HSE06 hybrid DFT run on α-aluminum(III) oxide, gallium-oxygen pair (Ga_Al–Oᵢ), charge +1, spin 1/2, about C1 symmetry, nucleus: Al with 6 O at 1.76 to 1.96 Å, 1.77 Å from the atom with the most spin (remark: the isotropic part lacks core polarization) finished: ²⁷Al principal hyperfine constant A_ii (smallest in magnitude) = -13.4 MHz, principal ²⁷Al hyperfine coupling of second-largest magnitude = -18.5 MHz, largest-magnitude principal value of the ²⁷Al hyperfine tensor = -19.2 MHz
HSE06 hybrid DFT run on wurtzite aluminium nitride, calcium-zinc pair (Ca_Al–Zn_Al), charge +1, spin 3/2, about Cs symmetry, nucleus: Al with 4 N at 1.86 to 1.90 Å, 1.9 Å from the atom with the most spin, mean of 2 alike, the lower in isotropic coupling's size of 2 such (remark: a state with opposed spins is lower; the ground state is unsure; the isotropic part lacks core polarization) finished: ²⁷Al principal hyperfine constant A_ii (smallest in magnitude) = -8.59 MHz, principal ²⁷Al hyperfine coupling of second-largest magnitude = -9.42 MHz, largest-magnitude principal value of the ²⁷Al hyperfine tensor = -9.62 MHz